First-principles data

GGA-PBEsol predicts that neutral Rh_Ru in RuRh in R-3m (32-atom supercell, Rh-rich conditions) has a formation energy E_f of 0.0 eV.
GGA-PBEsol gives neutral V_Hg in cubic perovskite CsHgCl3 (relative to the pure elements, supercell of 40 atoms) a formation energy E_f of 1.4 eV.
PBE+D3(BJ) gives neutral V_S (site 2 of 4) in Zn6S4SeTe in P3m1 (relative to the pure elements, supercell of 36 atoms) (remark: doubtful: it includes the strain energy of another functional's geometry) a formation energy E_f of 4.6 eV.
GGA-PBE gives neutral N_i in titanium nitride (32-atom supercell, Ti-rich conditions) (remark: doubtful: it includes the strain energy of another functional's geometry) a formation energy E_f of 9.2 eV.
GGA-PBEsol predicts that neutral V_Se (next to 3 Sb) in a sheet of InSbSe3 (relative to the pure elements, supercell of 35 atoms) has a formation energy E_f of 1.4 eV.
GGA-PBE predicts that a neutral C-on-Si antisite (site 4 of 4) in Si6CGe5 in Pmm2 (48-atom cell, from the pure elements) has a formation energy E_f of 1.9 eV.
WC predicts that neutral V_Sn in Ba2TiSnO6 in Amm2 (relative to the pure elements, supercell of 40 atoms) (remark: doubtful: it includes the strain energy of another functional's geometry) has a formation energy E_f of 10.0 eV.
r²SCAN+rVV10 predicts that neutral V_Ta in TaMoS4 in P-6m2 (relative to the pure elements, supercell of 24 atoms) (remark: doubtful: it includes the strain energy of another functional's geometry) has a formation energy E_f of 5.6 eV.
PET-OMat-S (machine-learned potential) gives a neutral Br vacancy (site 2 of 2) in Ru2Cl3Br3 in Amm2 (32-atom cell, from the pure elements) (remark: doubtful: it includes the strain energy of another functional's geometry) a formation energy E_f of 2.2 eV.
GGA-PBE predicts that neutral V_Ga in tetragonal silver thiogallate (relative to the pure elements, supercell of 32 atoms) (remark: doubtful: it includes the strain energy of another functional's geometry) has a formation energy E_f of 3.9 eV.
DFT-LDA predicts that neutral O_i in pyrite-type palladium diarsenide (24-atom supercell, Pd-rich conditions) (remark: doubtful) has a formation energy E_f of -0.1 eV.
PET-OMat-S (machine-learned potential) predicts that neutral Sn_Te in SnSb2S2Te2 in R-3m (relative to the pure elements, supercell of 28 atoms) has a formation energy E_f of -0.8 eV.
r²SCAN gives neutral S_Se (site 2 of 2) in Hg6SSe2Te3 in P3m1 (relative to the pure elements, supercell of 36 atoms) a formation energy E_f of 0.2 eV.
r²SCAN predicts that neutral P_As (next to 4 In) in In5AlP4As2 in P3m1 (relative to the pure elements, supercell of 36 atoms) (remark: doubtful) has a formation energy E_f of 0.0 eV.
vdW-DF-C09 gives neutral O_i in tungsten monoboride in C2/c (32-atom supercell, W-rich conditions) (remark: doubtful: it includes the strain energy of another functional's geometry) a formation energy E_f of 2.0 eV.
PET-OMat-S+D3(BJ) (machine-learned potential) predicts that neutral V_Bi (site 2 of 4) in Bi2SbTe3 in P3m1 (relative to the pure elements, supercell of 36 atoms) has a formation energy E_f of 1.2 eV.
GGA-PBE gives a neutral W-on-Mo antisite (site 2 of 2) in WMoS3Te in P3m1 (48-atom cell, from the pure elements) (remark: doubtful: it includes the strain energy of another functional's geometry) a formation energy E_f of 0.0 eV.
GGA-PBEsol gives neutral V_Sc (site 1 of 2) in ordered Sc0.75Al0.25N in R-3m (relative to the pure elements, supercell of 32 atoms) a formation energy E_f of 9.9 eV.
r²SCAN gives neutral antisite vanadium on the tungsten sublattice in W2TiVO8 in Immm (relative to the pure elements, supercell of 36 atoms) (remark: not the ground state; doubtful: it includes the strain energy of another functional's geometry) a formation energy E_f of -1.6 eV.
r²SCAN+rVV10 gives neutral V_Te (next to 1 Mo and 2 W) in WMo3Se3S3Te2 in Pm (relative to the pure elements, supercell of 24 atoms) (remark: doubtful: it includes the strain energy of another functional's geometry) a formation energy E_f of 2.0 eV.
rev-vdW-DF2 gives neutral V_Mo (site 1 of 3) in WMo3S3Te5 in Cm (relative to the pure elements, supercell of 24 atoms) (remark: doubtful: it includes the strain energy of another functional's geometry) a formation energy E_f of 3.4 eV.
GGA-PBEsol gives neutral Zn_i in Zn2InAl3O8 in Cm (relative to the pure elements, supercell of 28 atoms) (remark: doubtful: it includes the strain energy of another functional's geometry) a formation energy E_f of 4.1 eV.
DFT-LDA predicts that a neutral As vacancy (site 1 of 3) in In2Ga2PAs3 in Pmm2 (32-atom cell, from the pure elements) (remark: doubtful: it includes the strain energy of another functional's geometry) has a formation energy E_f of 2.9 eV.
GGA-PBEsol gives neutral V_Bi in a sheet of bismuth telluride (35-atom supercell, Bi-rich conditions) a formation energy E_f of 2.9 eV.
r²SCAN predicts that a neutral Cr-on-Co antisite in spinel CoCr2O4 in Fd-3m (28-atom cell, from the pure elements) (remark: doubtful: it includes the strain energy of another functional's geometry) has a formation energy E_f of -3.7 eV.
vdW-DF-C09 predicts that a neutral H interstitial in Sc7Cl10 in C2/m (51-atom cell, Cl-rich) (remark: doubtful: it includes the strain energy of another functional's geometry) has a formation energy E_f of -1.3 eV.
GGA-PBEsol predicts that a neutral In-on-Zn antisite in InGaZnO4 in R3m (28-atom cell, from the pure elements) has a formation energy E_f of 0.8 eV.
PBE+D3(BJ) predicts that a neutral H interstitial in 3C-SiC in F-43m (32-atom cell, C-rich) (remark: doubtful: it includes the strain energy of another functional's geometry) has a formation energy E_f of 2.5 eV.
optB88-vdW gives neutral V_O in ZrSiO in P4/nmm (relative to the pure elements, supercell of 24 atoms) (remark: doubtful: it includes the strain energy of another functional's geometry) a formation energy E_f of 5.9 eV.
GGA-PBEsol predicts that a neutral O vacancy (4-fold site) in Ba2LaTaO6 in C2/m (30-atom cell, from the pure elements) has a formation energy E_f of 6.5 eV.
rev-vdW-DF2 predicts that neutral Al_i in Zr4Al2CN in P-3m1 (relative to the pure elements, supercell of 32 atoms) (remark: doubtful: it includes the strain energy of another functional's geometry) has a formation energy E_f of -0.3 eV.
rVV10 predicts that neutral V_Bi in tetragonal bismuth oxide bromide (relative to the pure elements, supercell of 24 atoms) has a formation energy E_f of 6.6 eV.